DFT results

According to HSE06, In10PN (P2/m) (on the lattice of Y10PN) has a calculated E_gap of 0.00 eV.
At the PBEsol level, orthorhombic Nb (Fddd, #70) (under 6 GPa) shows a lattice parameter a of 2.706 angstrom, a cell length b of 5.288 angstrom, a lattice parameter c of 9.662 angstrom, a density of 8.928 g/cc, a ⟨dNN⟩ of 2.706 angstrom and a minimum first-shell distance around Nb of 2.706 angstrom. Measurements on Nb (bcc, Im-3m) at ambient pressure find a density of 8.58 g/cm³.